Compound, System, Functional, Remark, Result
gaseous WH6⁺, "doublet, rearranged, cation of: tungsten hexahydride", ωB97X-D3(BJ), -, zero-point energy 1.215 eV; lowest harmonic wavenumber 169 cm-1; highest harmonic wavenumber 2598 cm-1
gaseous Mo(C6H6)2, name: bis(benzene)molybdenum, ωB97X-D3(BJ), -, zero-point energy 5.606 eV
gaseous GaBr3(PMe3), name: tribromo(trimethylphosphine)gallium, ωB97X-D3(BJ), -, zero-point energy 3.224 eV
gaseous Ta(vinyl)F4⁺, "doublet, cation of: tetrafluoro(vinyl)tantalum", ωB97X-D3(BJ), -, zero-point energy 1.324 eV
gaseous GaFI2⁻, "doublet, anion of: fluorodiiodogallium", ωB97X-D3(BJ), -, zero-point energy 0.080 eV
gaseous AlMe(SiH3), name: methyl(silyl)aluminium, ωB97X-D3(BJ), -, zero-point energy 1.617 eV
gaseous PtMe2(cod)⁻, "doublet, anion of: (1,5-cyclooctadiene)dimethylplatinum", ωB97X-D3(BJ), more diffuse functions might bind the anion more; the ion is at best metastable, zero-point energy 6.874 eV
gaseous Sn(OH)(dmamp)⁺, "doublet, cation of: (1-dimethylamino-2-methyl-2-propoxo)(hydroxo)tin", ωB97X-D3(BJ), -, zero-point energy 5.865 eV
gaseous SnF(OH)⁻, "doublet, anion of: fluoro(hydroxo)tin", ωB97X-D3(BJ), -, zero-point energy 0.370 eV
gaseous BH(OMe)2, name: dimethoxyborane, ωB97X-D3(BJ), -, zero-point energy 2.707 eV
gaseous ZrHCl3⁺, "doublet, rearranged, cation of: trichlorohydridozirconium", ωB97X-D3(BJ), -, zero-point energy 0.299 eV; lowest harmonic wavenumber 42 cm-1; highest harmonic wavenumber 2897 cm-1
gaseous SiHFCl⁻, "singlet, anion of: chlorofluorosilyl radical", ωB97X-D3(BJ), -, zero-point energy 0.296 eV
gaseous MoO(NH2)2⁻, "doublet, anion of: diamidooxomolybdenum", ωB97X-D3(BJ), -, zero-point energy 1.363 eV; lowest harmonic wavenumber 75 cm-1; highest harmonic wavenumber 3638 cm-1
gaseous CH2Cl2⁺, "doublet, cation of: dichloromethane", ωB97X-D3(BJ), -, zero-point energy 0.803 eV; lowest harmonic wavenumber 310 cm-1; highest harmonic wavenumber 3263 cm-1
gaseous Ag(O2CH)⁻, "doublet, anion of: (formato)silver", ωB97X-D3(BJ), -, zero-point energy 0.590 eV; lowest harmonic wavenumber 50 cm-1; highest harmonic wavenumber 2833 cm-1
gaseous Ga(NEt2)3⁻, "doublet, anion of: tris(diethylamido)gallium", ωB97X-D3(BJ), -, zero-point energy 11.312 eV
gaseous WCl4(NH2)⁻, "triplet, anion of: amidotetrachlorotungsten", ωB97X-D3(BJ), -, zero-point energy 0.848 eV; lowest harmonic wavenumber 80 cm-1; highest harmonic wavenumber 3675 cm-1
gaseous RuCl3Br⁻, "quartet, anion of: bromotrichlororuthenium", ωB97X-D3(BJ), -, zero-point energy 0.114 eV; highest harmonic wavenumber 368 cm-1
gaseous Hf(NH2)3⁻, "singlet, anion of: triamidohafnium", ωB97X-D3(BJ), -, zero-point energy 1.897 eV
gaseous B(CH2SiMe3)Cl2⁺, "doublet, cation of: dichloro(trimethylsilylmethyl)borane", ωB97X-D3(BJ), -, zero-point energy 3.883 eV
gaseous LaCl3(AsH3)⁺, "doublet, cation of: (arsine)trichlorolanthanum", ωB97X-D3(BJ), -, zero-point energy 0.779 eV; lowest harmonic wavenumber 54 cm-1; highest harmonic wavenumber 2397 cm-1
gaseous TaO2Cl⁻, "doublet, anion of: chlorodioxotantalum", ωB97X-D3(BJ), -, zero-point energy 0.168 eV
gaseous Ir(O2CH), name: (formato)iridium, ωB97X-D3(BJ), a ground state's spin is unsure, zero-point energy 0.632 eV; lowest harmonic wavenumber 164 cm-1; highest harmonic wavenumber 3108 cm-1
gaseous CHClBr, name: bromochloromethyl radical, ωB97X-D3(BJ), -, zero-point energy 0.416 eV